## monoclinic Na₂AcScTe₄ (P2/m)
r²SCAN shifted to the HSE06 gap + spin-orbit coupling results
n(0): 2.64
ε_∞: 6.95
RI at 589 nm: 3.19
birefringence in the long-wavelength limit: 0.196
optical anisotropy Δn (589 nm): 0.539
direct optical absorption onset E_onset at 1 μm⁻¹: 2.13 eV

## trigonal Li₂EuSiO₄ (P3₁21)
r²SCAN shifted to the HSE06 gap results
real part of the refractive index at 589 nm with the electric field perpendicular to c: 1.81
RI at 589 nm (along c): 1.79

## hexagonal ZrReSi (P-62m)
DFT-r2SCAN results
bulk modulus B: 221 GPa

## rhombohedral RbHoO₂ (R-3m)
r²SCAN shifted to the HSE06 gap results
remark: 4f levels left out
direct optical absorption onset E_onset at 1 μm⁻¹: 5.32 eV
computed absorption threshold measured from the band-gap energy: 0.21 eV
direct optical absorption onset E_onset at 10 μm⁻¹: 5.62 eV
direct-transition absorption coefficient α(589 nm): 0.00 per μm
theoretical maximum power conversion efficiency of a 0.5 μm thick solar cell from direct absorption: 0.0 %

## cubic Ti₃Te (Pm-3m)
DFT-r2SCAN results
closest Ti–Te contact distance: 2.93 Å
nearest-neighbour spacing d(Ti–Ti): 2.93 Å

## SrCoNiAs2 (I-4m2)
DFT-r2SCAN results
second-order elastic constant C11: 166 GPa
second-order elastic constant C12: 28.2 GPa
second-order elastic constant C13: 56.9 GPa
second-order elastic constant C33: 76.2 GPa
second-order elastic constant C44: 44.5 GPa
second-order elastic constant C66: 46.5 GPa

## tetragonal CaYAu₂ (P4/mmm)
DFT-r2SCAN results
L* (CIELAB colour): 72
CIELAB a*: 17
b* coordinate in CIELAB colour space: 16
C*_ab: 23

## tetragonal ScAuIn₂ (I4/mmm)
DFT-r2SCAN results
L* (CIELAB colour): 85
CIELAB a*: 0.00
b* coordinate in CIELAB colour space: 7
C*_ab: 7

## Sr2WO5 (Pnma)
DFT-r2SCAN results
m_e*: 1.50 m_0

## tetragonal TiTa₂Sn (P4/mmm)
DFT-r2SCAN results
computed E_gap: 0.00 eV

## orthorhombic H₄N₂SO₂ (Fdd2)
DFT-HSE06 results
computed E_gap: 7.28 eV

## monoclinic LaPSe₄ (P2₁/m)
r²SCAN+rVV10 results
computed E_gap: 1.60 eV

## TaNbPd2B2 (Amm2)
DFT-r2SCAN results
nearest-neighbour spacing d(B–B): 1.78 Å
closest Pd–B contact distance: 2.35 Å
closest Nb–B contact distance: 2.41 Å
closest Ta–B contact distance: 2.41 Å

## tetragonal K₄Mg₃H₁₀ (I4/mmm)
DFT-r2SCAN results
hull distance: 0.0 meV per atom
cohesion energy: 2.23 eV atom⁻¹
mass per unit volume: 1.69 g cm⁻³

## monoclinic Ag₃SCl (P2₁)
r²SCAN shifted to the HSE06 gap results
refractive index at 589 nm for light polarized at 19° to a: 2.61
589 nm refractive index for polarization 19° off the c-axis: 2.70
n (E ∥ b, λ = 589 nm): 2.94

## Zn12Bi (I4/mmm)
DFT-r2SCAN results
L* (CIELAB colour): 94
CIELAB a*: 0.00
b* coordinate in CIELAB colour space: 0.00
C*_ab: 0.00

## hexagonal LaSi₃ (P6₃/mmc)
DFT-r2SCAN results
formation energy per atom: -0.39 eV atom⁻¹

## tetragonal Ta₃Au₄ (I4/mmm)
DFT-r2SCAN results
density of states at the Fermi level: 0.70 per eV per atom

## monoclinic Y₈P₄Se₃ (C2/m)
DFT-r2SCAN results
second-order elastic constant C44: 40.4 GPa
second-order elastic constant C55: 39.5 GPa
second-order elastic constant C66: 38.4 GPa
second-order elastic constant C15: -1.9 GPa
second-order elastic constant C25: -0.1 GPa
second-order elastic constant C35: -1.7 GPa

## rhombohedral ZnBeS₂ (R3m)
DFT-r2SCAN results
shear elastic modulus: 46.8 GPa
E-modulus: 119 GPa
Poisson's coefficient ν: 0.27
mass per unit volume: 3.39 g cm⁻³
bulk modulus −V(∂P/∂V): 85.8 GPa
A^U: 0.57

## orthorhombic Pd₅Zn₂Sb (Fmm2)
DFT-r2SCAN results
L* (CIELAB colour): 80
CIELAB a*: 1
b* coordinate in CIELAB colour space: 4
C*_ab: 4

## La6CoNiSn2 (I4/mmm)
DFT-r2SCAN results
number of electrons in occupied 3d states per Ni atom: 8.7
occupied Ni 3d band centre relative to E_F: -3.13 eV
number of electrons in occupied 5s states per Sn atom: 1.5
occupied Sn 5s band centre relative to E_F: -6.82 eV
number of electrons in occupied 5p states per Sn atom: 3.1
occupied Sn 5p band centre relative to E_F: -1.53 eV

## monoclinic Ca₂P₂O₇ (C2/m)
r²SCAN shifted to the HSE06 gap results
n(0): 1.61
ε_∞: 2.58
RI at 589 nm: 1.62
birefringence in the long-wavelength limit: 0.022
optical anisotropy Δn (589 nm): 0.023
V_d: 78
measured: Ca2P2O7 (phase not stated): refractive index = 1.585 (at 589 nm)

## monoclinic Ca₅CdSe₆ (C2/m)
r²SCAN + spin-orbit coupling results
valence-band Δ_SO: 0.41 eV
magnitude of the valence-band spin splitting: 0.00 meV
linear spin-splitting coefficient for holes: 0.00 eV Å
spin splitting of the conduction band: 0.00 meV
conduction-band spin-splitting coefficient α: 0.00 eV Å